At the rev-vdW-DF2 level, substitutional Pt at the Rh site 4.3 Å below the Al/Rh-terminated RhAl(110) surface (remark: this method missed its lab check on pure metals) shows a substitutional formation energy E_form (Pt supplied by solid platinum, Rh removed to solid rhodium) of 0.28 eV.